Simulation summary

Ni3PdN [Pm-3m] was studied in r2SCAN meta-GGA, where its local magnetic moment on Ni equals 0.53 μ_B, its local magnetic moment on Pd equals 0.25 μ_B and its local magnetic moment on N equals 0.08 μ_B.
Au2F6Pt [P2_1/c] was studied in r²SCAN+rVV10, where its m_e* along b equals 1.2 m_e, its electron effective mass at 3° from the normal to the bc plane equals 1.9 m_e and its conduction-band effective mass at 3° from the c axis equals 7.1 m_e.